DFT results

[r2SCAN shifted to the HSE06 gap+SOC] TlH5P2O8 (C2/c): refractive index at 589 nm in a direction 40° from the a axis = 1.61, RI at 589 nm (along b) = 1.64, index of refraction at 589 nm for light polarized 28° from the c-axis = 1.65